formula; symmetry; method; result
ScPt4Al; I4/mmm; the RPA on formation and cohesion (on r2SCAN's orbitals); "energy of formation from the elements within the RPA -1.10 eV per atom; cohesive energy in the random-phase approximation 6.02 eV per atom"
Ca2Y2O5; C2/m; r²SCAN; "mass density 4.10 g/cc; atomisation energy per atom 6.47 eV per atom"
FeMnSe2I; C2/m; r2SCAN+rVV10; "largest local moment 4.20 μ_B; spontaneous magnetization 0.00 T; FM stabilisation energy against the most favourable competing order -199 meV per magnetic atom"
V2Ti4MgLiN8; C222; r²SCAN; heat of formation -1.6 eV per atom